First-principles data

According to ωB97M-V//r2SCAN+rVV10, an inhibitor layer of p-toluidine (bound by toluidine + OH* → C7H8N* + H2O) on a-SiO2 (4.1 OH/nm²) (1.45 nm² cell) (remark: r2SCAN+rVV10 missed its lab check on layers' densities and losses; one patch of a glass that a learned potential made; the full layer is unfavourable at 200 °C and 100 Pa; the slab has a lower form; this layer may not form) has a mean reaction energy of the molecules added between 2.8 and 3.4 per nm² of 0.00 eV and a mean reaction energy of the molecules added between 3.4 and 4.1 per nm² of 0.80 eV.
According to HSE06 ΔSCF on r2SCAN geometries, N on O's site next to Sn on In's site in InGaZnO4 (P2/m) (Ga and Zn ordered in rows, charge 0, on the O site with 1 Ga at 1.94 Å and 3 In at 2.21 to 2.23 Å and the In site with 6 O at 2.17 to 2.23 Å, atom: Sn with 1 N at 2.09 Å and 5 O at 2.11 to 2.17 Å, part of the defect) (remark: such values missed their lab check, which had only other elements) has a Sn 3d core-level shift with respect to Sn_Ga in the +1 charge state of -1.04 eV.